Calculations on an O atom (bonded to 2 In and 1 Zn; 3.65 Å from the defect) at an O vacancy (charge 0; the missing O was bonded to 1 In, 1 Ga and 1 Zn; nearest metals Zn at 1.7 Å, In at 1.7 Å, Ga at 2.8 Å, In at 3.1 Å and Ga at 3.3 Å) in InGaZnO<sub>4</sub> in a low-density amorphous state at 5.24 g/cm³ with r2SCAN (remark: such values missed their lab check; a learned potential made the glass; the sign means little, as η is near 1) yield a quadrupole coupling C_Q of ¹⁷O of 4.46 MHz and a field-gradient asymmetry η of 0.91.